* bare Mo(110), ordered monolayer of the thiol C8H18S (R-SH → RS* + ½ H2, R = octyl), 4.09 molecules per nm², 2 per cell: rev-vdW-DF2 number of gauche defects in the tails 0 per cell, mean number of surface anchoring bonds 3.5 per molecule, mean S_ads–Mo_surf bond length 2.52 Å
* OH-terminated amorphous SiO2 (4.1 OH nm⁻²), reaction O-H* + HfCp2Me2 → O-Hf(C5H5)2Me* + CH4 (HfCp2Me2 = bis(cyclopentadienyl)dimethylhafnium) at a full inhibitor layer of trimethoxy(propyl)silane (bound by Si(nPr)(OMe)3 + H* → SiC5H13O2* + CH4O; 2.8 per nm²), less one molecule per cell,, 10 Pa gas pressure, 1.45 nm² cell: transition-state theory on optB88-vdW//r2SCAN+rVV10 (remark: not checked against measurements; one patch of a glass that a learned potential made; the slab has a lower form; with estimated vibrations) Arrhenius activation energy at 250 °C, relative to the adsorbed state 0.88 eV, log10 k_fwd (k_fwd in s⁻¹, adsorbed reactant) at 250 °C 2.4, log10 k_r (reverse reaction, k_r in s⁻¹) at 250 °C -13.6, E_A (Arrhenius) for volatile product desorption at 250 °C 0.34 eV, base-10 logarithm of the product desorption rate constant in s⁻¹ at 250 °C 9.3, log10 of the reactive sticking probability at 250 °C -6.1